Calculated properties

Crystal & Space group & System & Theory & Remark & Result & measured \\
\hline
bare Mo(110) & - & C atom (bonded to 2 F and C, and to Mo of the surface) of intact adsorbed hexafluorobutadiene, coverage 0.89 per nm² & r2SCAN on r2SCAN+rVV10 geometries & at best metastable, as a reacted form is lower & Bader charge of C (ground state) 0.94 e; Bader charge of C (with the core hole, counting its charge) 0.16 e; adsorbate's gain of Bader electrons with the core hole (which overstates the charge transfer) 0.82 & - \\
amorphous oxide of Ga and Zn in the atomic ratio 1:2 & - & Zn atom (neighbours O at 1.89, 1.90, 2.06, 2.22 and 2.39 Å; nearest metal Ga at 2.75 Å; 2.97 Å from the defect) at interstitial H (charge 0; as H on metal; nearest metals Zn at 1.7 Å, Zn at 1.9 Å, Zn at 2.9 Å, Zn at 3.0 Å and Ga at 3.1 Å) & HSE06 on r2SCAN geometries & a learned potential made the glass; this form is never the stable one in HSE06 & net s spin on the atom (in its PAW sphere) -0.002 electrons; net p spin on the atom (in its PAW sphere) -0.002 electrons; net d spin on the atom (in its PAW sphere) 0.004 electrons & - \\
rhodium thermal ALD on the Rh(111) surface by alternating Rh(CH$_{2}$CHCH$_{2}$)$_{3}$ and CH$_{3}$CH$_{2}$OH pulses & - & doses: 10 Pa for 2 s then 100 Pa for 10 s, with 5 s purges & a mean-field microkinetic model on r2SCAN+rVV10//rev-vdW-DF2 (worse than guessing on published processes) & this model missed its lab check; the model has no sink for the precursor's carbon, so any that stays limits growth; the slab's lower magnetic state isn't used; no growth of Rh, with solid C favoured; that may be false, as this functional puts deposition too far uphill & net Rh growth per cycle (100 °C) 0.00 atoms/nm²; net Rh growth per cycle (200 °C) 0.00 atoms/nm²; net Rh growth per cycle (300 °C) 0.00 atoms/nm²; net Rh growth per cycle (400 °C) 0.012 atoms/nm² & - \\
SiH$_{3}$F* on Si-terminated C54-TiSi$_{2}$(111) & - & - & rev-vdW-DF2 & this method missed its lab check on binding energies; some starts fell apart, so it may be short-lived & harmonic free energy of adsorption at 10 Pa (200 °C) 0.67 eV; harmonic free energy of adsorption at 10 Pa (300 °C) 0.90 eV; harmonic free energy of adsorption at 10 Pa (400 °C) 1.13 eV & - \\
gaseous Ti(OH)3 & - & name: trihydroxotitanium & binary-encounter-Bethe (BEB) theory on Hartree-Fock orbitals with an ωB97M-V threshold & not checked against measurements; Hartree-Fock's electronic state may differ from DFT's & total electron-impact ionization cross section at 8 eV 0.0118 Å²; total electron-impact ionization cross section at 10 eV 0.124 Å²; total electron-impact ionization cross section at 12 eV 0.231 Å²; total electron-impact ionization cross section at 15 eV 0.822 Å²; total electron-impact ionization cross section at 20 eV 2.46 Å²; total electron-impact ionization cross section at 30 eV 5.10 Å² & - \\
gas-phase dissociation ZrCl3(StBu) → ZrCl3 + StBu & - & - & r2SCAN-D4//ωB97X-D3(BJ) & not checked against measurements & bond dissociation energy at 0 K 3.61 eV & - \\
4H-SiC & P63mc & Al on Si's site, on the 2b site with 4 C neighbours at a mean 1.89 Å & r2SCAN with HSE06 band edges + a polaron self-interaction correction & may be too deep; the host's gap may be too narrow; this method missed its lab check & transition level above valence band (0/-1) 0.24 eV; transition level below conduction band (0/-1) 2.90 eV & SiC (4H, P63mc): defect level above the valence band 201 meV (for Al, acceptor, cubic Si site), defect level above the valence band 0.24 eV (for Al, acceptor, activation energy, approximate) \\
AlCl* on Ir(111) & - & supercell area of 1.03 nm² & rev-vdW-DF2 & at best metastable in rev-vdW-DF2 & work function (12.6 per nm²) 4.79 eV; mean Bader charge per adsorbate (12.6 per nm²) 1.27 e & - \\
amorphous SiO$_{2}$ surface model (OH coverage = 4.1 nm⁻²) & - & band of the O-H stretch of weakly hydrogen-bonded OH bonded to Si (one mode per cell) at the reacting site before the step O-H* + HfCl4 → O-HfCl3* + HCl, 1.5 nm² surface cell & PBEsol & not checked against measurements; one small patch, and a learned potential made the glass & infrared intensity (per cell, field normal to the surface) 18 km/mol & - \\
an intermediate of the gas-phase silylation Pt(CH3)2(CO)2 + SiH4 → Pt(SiH3)(CH3)(CO)2 + CH4 & - & singlet, whose only reacting bonds are the old Pt-C and the new Pt-Si & ωB97X-D3(BJ) & - & Pt-C distance (bond that the reaction breaks) 2.10 Å; Pt-C Mayer bond order (bond that the reaction breaks) 0.82; H-Si distance (bond that the reaction breaks) 2.72 Å; H-Si Mayer bond order (bond that the reaction breaks) 0.06; Pt-Si distance (bond that the reaction forms) 2.41 Å; Pt-Si Mayer bond order (bond that the reaction forms) 0.71 & - \\
amorphous oxide of In and Zn in the atomic ratio 1:3 & - & Zn atom (bonded to 4 O at 1.97 to 2.07 Å), quenched, defect-free, sample ID 4 & LAK on r2SCAN geometries & such values missed their lab check; a learned potential made the glass & quadrupole coupling C_Q of ⁶⁷Zn 13.4 MHz & - \\
interstitially incorporated H close to where the HfO$_{2}$/SiO$_{2}$ stack meets a strained Si$_{0.75}$Ge$_{0.25}$(001) layer pseudomorphic to Si & - & 1.0 Å into the Si0.75Ge0.25 from interface 1, the upper (001) face of Si0.75Ge0.25 against SiO2, bonded to 2 Si at charge +1, bonded to 1 Si at charge -1, Fermi level at the VBM of Si0.75Ge0.25, against H2 molecules & HSE06 & one site in one model; probably a metastable form; its depth differs with its charge; not checked against measurements & formation energy (charge -1) 1.72 eV & - \\
amorphous oxide of In and Zn in the atomic ratio 1:1 & - & In atom (bonded to 5 O; to 4 O without the defect; 2.72 Å from the defect) at interstitial H (charge -1; as a hydroxyl; nearest metals In at 2.7 Å, In at 2.7 Å, In at 2.9 Å, In at 3.1 Å and Zn at 3.1 Å) & HSE06 on r2SCAN geometries & such values missed their lab check, which had only other elements; a learned potential made the glass; it may ionize in a larger cell; metals trap two of the electrons, and in HSE06 such forms are almost never as stable as charge +1; includes a lasting rearrangement of the glass & quadrupole coupling C_Q of ¹¹⁵In -200 MHz & - \\
Pt$_{2}$Si & I4/mmm & no deviation from stoichiometry & r2SCAN + transition-state theory with r2SCAN vibrations & this method missed its lab check on diffusion in compounds; a lower path may exist & Arrhenius activation energy at 300 °C of the net-transport (not tracer) diffusivity of Pt (along c) 2.99 eV; log10 of the net-transport (not tracer) diffusivity of Pt in cm²/s at 100 °C (along c) -41.5; log10 of the net-transport (not tracer) diffusivity of Pt in cm²/s at 300 °C (along c) -27.4; log10 of the net-transport (not tracer) diffusivity of Pt in cm²/s at 400 °C (along c) -23.5; prefactor of the net-transport (not tracer) diffusivity of Pt (along c) 0.07 cm²/s; activation volume of the net-transport (not tracer) diffusivity of Pt (along c) 0.84 atomic volumes & - \\
Ni$_{3}$AuSi$_{6}$ & R$\bar{3}$m & DFT-r2SCAN optimised crystal structure & HSE06 & - & mean Fermi velocity 11.6 ×10⁵ m/s & - \\
amorphous oxide of In and Ga in the atomic ratio 1:5 & - & O atom (bonded to 3 Ga; 3.88 Å from the defect) at interstitial H (charge -1; as H on metal; nearest metals Ga at 1.6 Å, Ga at 2.0 Å, Ga at 2.4 Å, In at 3.1 Å and Ga at 3.2 Å) & LAK on r2SCAN geometries & such values missed their lab check; a learned potential made the glass; usually not the lowest form at this charge & quadrupole coupling C_Q of ¹⁷O 3.44 MHz & - \\